First-principles data

| crystal | space group | system | observed | functional | remark | result |
|---|---|---|---|---|---|---|
| NaCl-type tin monotelluride | - | electron carriers | - | r2SCAN + SOC | The undoped crystal's own electrons and holes change the coefficient by 10 μV/K or more up to 10¹⁸ per cm³ at 300 K, up to 10¹⁹ at 600 K and up to 10²⁰ at 900 K, and the second set's often at heavier doping and lower temperature too. Those values, of which some even have their sign reversed, hang on the gap, and on giving electrons and holes the same relaxation time. r2SCAN usually makes a gap too narrow. HSE06 gives these bands a gap of 0.06 eV | max. power factor/τ (T = 300 K) 49 ×10¹⁰ W/(m K² s); max. power factor/τ (T = 600 K) 180 ×10¹⁰ W/(m K² s); max. power factor/τ (T = 900 K) 360 ×10¹⁰ W/(m K² s) |
| strontium rhodium arsenide SrRh4As2 | P42/mnm | - | - | DFT (r2SCAN) | - | superconducting Tc (mu* = 0.10) 0.25 K; superconducting Tc (mu* = 0.16) 0.00 K |
| NiV(PO4)2 | P21/m | - | - | PBEsol+U | - | ε_inf 4.18; ionic dielectric constant 5.75; RI 2.04; birefringence 0.240; sub-gap reflectivity R 0.118; electronic polarizability volume 16.5 Å³ per formula unit |
| CuInMo2O8 | C2/c | - | - | DFT (r2SCAN) | - | distance between the nearest molybdenum and oxygen atoms 1.79 Å; distance between the nearest copper and oxygen atoms 2.05 Å; distance between the nearest indium and oxygen atoms 2.10 Å |
| magnesium ditantalate | P321 | absolute temperature 300 K | - | DFT (r2SCAN) | - | κL,a 6.2 W/(m K); κph ∥ b 6.2 W/(m K); c-axis lattice thermal conductivity 9.4 W/(m K) |
| palladium telluride Pd13Te3 | Fd-3m | - | - | DFT (r2SCAN) | - | one-dimensional r.m.s. amplitude of vibration of palladium atoms at 298 K 0.114 Å; one-dimensional r.m.s. amplitude of vibration of tellurium atoms at 298 K 0.114 Å |
| trigonal tellurium | P3121 | - | - | HSE06 + SOC | - | intrinsic carrier concentration at 300 K 1.9e+15 per cm³; intrinsic carrier concentration at 600 K 2.6e+17 per cm³; intrinsic carrier concentration at 900 K 2.7e+18 per cm³ |
| BiCu3S4 | Pmn21 | at 300 K | - | DFT (r2SCAN) | - | cutoff frequency for 50% of the phonon heat transport in 100 nm grains 44 cm⁻¹; cutoff frequency for 90% of the phonon heat transport in 100 nm grains 125 cm⁻¹ |
| Ba3YInS6 | R-3c | at 300 K | - | r2SCAN+rVV10 | - | lattice thermal conductivity κL 2.0 W/(m K); lattice thermal conductivity κl in the absence of isotopic disorder 2.0 W/(m K); polycrystalline lattice thermal conductivity (100 nm grain size) 1.4 W/(m K); lattice thermal diffusivity αL 1.4 mm²/s; CV/V 1.47 MJ/(m³ K); specific-heat-weighted anharmonic phonon linewidth in percent of frequency 2.7 |
| barium magnesium antimonide BaMg2Sb2 | P-3m1 | - | - | r2SCAN+rVV10 | - | ω_max 269 cm⁻¹; ωLO,max at Γ 265 cm⁻¹; ⟨ωph⟩ 141 cm⁻¹; Debye temperature ΘD based on the mean phonon frequency ⟨ω⟩ 271 K; largest phonon band gap 52 cm⁻¹; ZPE 26.3 meV atom⁻¹ |
| ordered Sn0.5Ge0.5Se | Pmc21 | - | - | r2SCAN+rVV10 | - | F_vib(50 K) 21 meV atom⁻¹; F_vib(100 K) 14 meV atom⁻¹; F_vib(200 K) -13 meV atom⁻¹; F_vib(298 K) -52 meV atom⁻¹; F_vib(600 K) -216 meV atom⁻¹; F_vib(1000 K) -492 meV atom⁻¹ |
| ordered Na0.5Li1.5Si3 | Pnma | - | - | DFT (r2SCAN) | without LO-TO splitting | highest Γ-point phonon frequency 457 cm⁻¹ |
| Ca3IrO6 | P21/c | at 600 K | - | DFT (r2SCAN) | - | 50% thermal conductivity accumulation frequency 57 cm⁻¹; 90% thermal conductivity accumulation frequency 234 cm⁻¹ |
| Y2Ti2O5Te2 | I4/mmm | absolute temperature 300 K | - | r2SCAN+rVV10 | metallic, and in good metals electrons carry most of the heat; the lattice part leaves out scattering by electrons, so may be too high | intragranular κ_lat along the a axis (grain size 100 nm) 5.8 W/(m K); b-axis lattice thermal conductivity of a single 100 nm grain 5.8 W/(m K); lattice thermal conductivity along the c axis within a single 100 nm grain 0.59 W/(m K) |
| calcium scandium niobium oxide Ca2ScNbO6 | P21/c | - | - | DFT (r2SCAN) | - | avg. on-site spring constant k of Ca 120 N/m; avg. on-site spring constant k of Sc 259 N/m; avg. on-site spring constant k of Nb 456 N/m; avg. on-site spring constant k of O 185 N/m |
| In2GeTe4 | I-4 | electron carriers | - | r2SCAN + SOC | The undoped crystal's own electrons and holes change the coefficient by 10 μV/K or more up to 10¹⁸ per cm³ at 600 K and up to 10¹⁹ at 900 K, and the second set's often at heavier doping and lower temperature too. Those values hang on the gap, and on giving electrons and holes the same relaxation time. r2SCAN usually makes a gap too narrow. HSE06 gives these bands a gap of 0.99 eV | Seebeck coefficient (1e+18 cm⁻³ doping, 900 K) -145 μV K⁻¹; Seebeck coefficient (1e+19 cm⁻³ doping, 900 K) -412 μV K⁻¹; Seebeck coefficient (1e+20 cm⁻³ doping, 900 K) -334 μV K⁻¹; Seebeck coefficient (1e+21 cm⁻³ doping, 900 K) -156 μV K⁻¹ |
| antiperovskite Ti3AlC | - | - | - | DFT (r2SCAN) | - | cell volume per atom 14.5 Å3/atom |
| zinc chromium telluride ZnCr2Te4 | Fd-3m | - | - | r2SCAN+rVV10 | may be too low, without LO-TO splitting | ω_max 263 cm⁻¹ |
| potassium titanium fluoride KTi2F7 | P2/m | - | - | r2SCAN+U and HSE06 | - | low-frequency dielectric constant 9.2 |
| Tb3WO6(BO3) | P63 | - | - | DFT (r2SCAN) | - | max. thickness-shear k² 4.8 %; maximum e31,f 0.66 C m⁻²; highest piezoelectric harvester figure of merit 3.3 GPa |
| CaCu3Ga2Sb2O12 | Pn-3 | - | - | DFT (r2SCAN) | - | one-dimensional r.m.s. amplitude of vibration of calcium atoms at 0 K 0.050 Å; one-dimensional r.m.s. amplitude of vibration of copper atoms at 0 K 0.038 Å; one-dimensional r.m.s. amplitude of vibration of gallium atoms at 0 K 0.035 Å; one-dimensional r.m.s. amplitude of vibration of antimony atoms at 0 K 0.027 Å; one-dimensional r.m.s. amplitude of vibration of oxygen atoms at 0 K 0.053 Å |
| bismuth iodide | P-31m | electron carriers | - | HSE06 + SOC | - | max. power factor/τ (T = 300 K) 2.4 ×10¹⁰ W/(m K² s); max. power factor/τ (T = 600 K) 6.4 ×10¹⁰ W/(m K² s); max. power factor/τ (T = 900 K) 12 ×10¹⁰ W/(m K² s) |
| Mg3HfZr2N6 | C2/m | - | - | DFT (r2SCAN) | - | F_vib(50 K) 68 meV atom⁻¹; F_vib(100 K) 67 meV atom⁻¹; F_vib(200 K) 60 meV atom⁻¹; F_vib(298 K) 46 meV atom⁻¹; F_vib(600 K) -34 meV atom⁻¹; F_vib(1000 K) -195 meV atom⁻¹ |
| rhombohedral dichromium trisulfide | - | - | - | DFT (r2SCAN) | - | percent a-axis strain at 1% volumetric strain 0.30; Δc/c0 in percent at a ΔV/V0 of 1% 0.40 |
| Ba-Tl compound BaTl2 | P63/mmc | - | - | HSE06 + SOC | - | undoped thermopower S at 300 K with relaxation time inversely proportional to the DOS 18 μV K⁻¹; undoped thermopower S at 600 K with relaxation time inversely proportional to the DOS 22 μV K⁻¹; undoped thermopower S at 900 K with relaxation time inversely proportional to the DOS 22 μV K⁻¹ |
| CaGa2O4 | P21/c | - | CaGa2O4 (phase not stated): refractive index = 1.778 (at 589 nm, greatest principal value) | DFT (r2SCAN) | - | ε_inf 3.25; ionic dielectric constant 7.30; RI 1.80; birefringence 0.054; sub-gap reflectivity R 0.082; electronic polarizability volume 9.47 Å³ per formula unit |
| LiSi2N3 | Cmc21 | electron carriers | - | HSE06 + SOC | - | max. power factor/τ (T = 300 K) 31 ×10¹⁰ W/(m K² s); max. power factor/τ (T = 600 K) 73 ×10¹⁰ W/(m K² s); max. power factor/τ (T = 900 K) 110 ×10¹⁰ W/(m K² s) |
| Sr6YGa(BO3)6 | R-3 | holes | - | r2SCAN + SOC | The holes are so heavy that they may hop rather than move in bands, which the calculation assumes | Seebeck coefficient (1e+18 cm⁻³ doping, 600 K) 857 μV K⁻¹; Seebeck coefficient (1e+19 cm⁻³ doping, 600 K) 659 μV K⁻¹; Seebeck coefficient (1e+20 cm⁻³ doping, 600 K) 460 μV K⁻¹; Seebeck coefficient (1e+21 cm⁻³ doping, 600 K) 260 μV K⁻¹ |
| ilmenite-type LN | R-3 | - | LiNbO3 (R3c): bulk modulus = 115.4 GPa (single crystal, 298 K, constant E, Reuss value from measured single-crystal elastic constants) | DFT (r2SCAN) | - | pressure shift rate of the highest-frequency vibrational mode 2.4 cm-1/GPa; −∂ln ν/∂ln V for the topmost phonon mode 0.25; minimum mode Grüneisen parameter for frequencies at or above 50 cm-1 0.25; K 84 GPa |
| Ti-Pt-Ga compound TiPt5Ga | P4/mmm | - | - | PBEsol + SOC | - | phonon energy at which the cumulative resistivity at 77 K reaches 50% of its total 12 meV |
| sodium strontium palladium oxide NaSr3PdO6 | R-3c | - | - | DFT (r2SCAN) | - | u_rms of Na along c at 298 K 0.080 Å; rms thermal displacement of Na atoms normal to the c axis at 298 K 0.102 Å; u_rms of Sr along c at 298 K 0.079 Å; rms thermal displacement of Sr atoms normal to the c axis at 298 K 0.078 Å; u_rms of Pd along c at 298 K 0.058 Å; rms thermal displacement of Pd atoms normal to the c axis at 298 K 0.060 Å |
| CdZnTe2 | P-4m2 | - | - | DFT (r2SCAN) | - | temperature derivative of the energy gap at 300 K -0.34 meV/K; zero-point motion correction to the bandgap -44 meV; total bandgap shift (zero-point + thermal) at 300 K -122 meV; change in band gap from 0 to 300 K -78 meV; Tr(ε∞)/3 7.70 |